Calculated properties

| Formula | Space group | Functional | Density of states within about 0.2 eV of the Fermi level [states/eV per atom] |
|---|---|---|---|
| MgY2ScN | #123 | WC | 0.716 |